- InGaZnO₄ quenched into the amorphous state at 3 K ps⁻¹, O atom (bonded to 1 In, 2 Ga and 1 Zn; 2.79 Å from the defect) at interstitial H (charge +1; as a hydroxyl; nearest metals Ga at 2.5 Å, Zn at 2.7 Å, Zn at 2.7 Å, In at 2.8 Å and Zn at 2.8 Å): HSE06 on r2SCAN geometries (remark: such values missed their lab check; a learned potential made the glass) oxygen-17 quadrupolar coupling C_Q -1.76 MHz